Simulation summary

HfC [Fm-3m], under uniaxial tension along [110], all other stress components relaxed by DFT (PBEsol) (remark: past the first instability in r2SCAN) -> true tensile stress (at 32.5% tensile strain) 58.5 GPa, true tensile stress (at 35% tensile strain) 56.3 GPa
Mo3Si [Pm-3n], Cr3Si-type structure, in tension along [100], other stresses relaxed by DFT (PBEsol) (remark: past the first instability in r2SCAN) -> true tensile stress (at 35% tensile strain) 40.9 GPa, true tensile stress (at 37.5% tensile strain) 40.3 GPa
AlNi3 [Pm-3m], ordered fcc (L1_2), tensile axis ∥ [110], σij = 0 except for the axial component by RPBE -> true tensile stress (at 1% tensile strain) 2.08 GPa, true tensile stress (at 2.5% tensile strain) 4.73 GPa, true tensile stress (at 5% tensile strain) 7.75 GPa, true tensile stress (at 6.2% tensile strain) 8.68 GPa, true tensile stress (at 7.5% tensile strain) 9.12 GPa, true tensile stress (at 8.8% tensile strain) 9.02 GPa
Ru [P6_3/mmc], ordered alloy with tellurium at a site fraction x = 1/16 on the ruthenium sublattice, neutral Ru15Te supercell, space group P-6m2, uniaxial tension along [0001], all other stress components relaxed by DFT (PBEsol) -> true tensile stress (at 12.5% tensile strain) 35.8 GPa, true tensile stress (at 13.8% tensile strain) 35.0 GPa, true tensile stress (at 15% tensile strain) 33.9 GPa
Co [P6_3/mmc], under uniaxial tension along [0001], all other stress components relaxed by RPBE -> true tensile stress (at 1% tensile strain) 3.18 GPa, true tensile stress (at 2.5% tensile strain) 7.57 GPa, true tensile stress (at 5% tensile strain) 13.9 GPa, true tensile stress (at 7.5% tensile strain) 19.1 GPa, true tensile stress (at 10% tensile strain) 23.4 GPa
Pt2Si [I4/mmm], under uniaxial tension along [001], all other stress components relaxed by DFT (PBEsol) -> true tensile stress (at 1% tensile strain) 1.63 GPa, true tensile stress (at 2.5% tensile strain) 4.13 GPa, true tensile stress (at 5% tensile strain) 8.07 GPa, true tensile stress (at 7.5% tensile strain) 11.5 GPa, true tensile stress (at 10% tensile strain) 14.9 GPa, true tensile stress (at 12.5% tensile strain) 18.1 GPa
TiN [Fm-3m], ordered alloy with Mo on 1 of 8 Ti sites, neutral Ti7MoN8 cell of symmetry Fm-3m, in tension along [100], other stresses relaxed by RPBE -> true tensile stress (at 15% tensile strain) 28.0 GPa, true tensile stress (at 17.5% tensile strain) 27.0 GPa
Ge [Fd-3m], ordered alloy with gallium at a site fraction x = 1/16 on the germanium sublattice, neutral Ge15Ga supercell, space group R3m, uniaxial tension along [111], all other stress components relaxed by DFT (PBEsol) -> true tensile stress (at 15% tensile strain) 13.1 GPa, true tensile stress (at 16.2% tensile strain) 13.6 GPa, true tensile stress (at 16.9% tensile strain) 13.9 GPa, true tensile stress (at 17.5% tensile strain) 13.6 GPa, true tensile stress (at 20% tensile strain) 13.5 GPa
TiB2 [P6/mmm], AlB2 prototype, [0001] tensile loading, all other stresses zero by DFT (PBEsol) -> true tensile stress (at 1% tensile strain) 4.35 GPa, true tensile stress (at 2.5% tensile strain) 10.6 GPa, true tensile stress (at 5% tensile strain) 20.2 GPa, true tensile stress (at 7.5% tensile strain) 28.8 GPa, true tensile stress (at 10% tensile strain) 36.5 GPa, true tensile stress (at 12.5% tensile strain) 43.1 GPa
W [Im-3m], ordered alloy with beryllium at a site fraction x = 1/16 on the tungsten sublattice, W15Be (Pm-3m), neutral cell, [100] uniaxial tension with lateral and shear stresses relaxed by DFT (PBEsol) -> true tensile stress (at 1% tensile strain) 3.76 GPa, true tensile stress (at 2.5% tensile strain) 8.90 GPa, true tensile stress (at 5% tensile strain) 16.1 GPa, true tensile stress (at 7.5% tensile strain) 21.3 GPa, true tensile stress (at 10% tensile strain) 24.1 GPa, true tensile stress (at 12.5% tensile strain) 25.1 GPa